DFT-HSE06 run on (20-1) BeSnAsP surface [Cc], outermost layer P, subsurface Sn, from the bulk band edges finished: EA = 4.11 eV
DFT-r2SCAN run on strontium rhodium tin antimonide (Sr2Rh4Sn3Sb) [P-4m2], (101) surface, outermost layer half a layer of Sr, subsurface RhSb finished: work function φ = 2.89 eV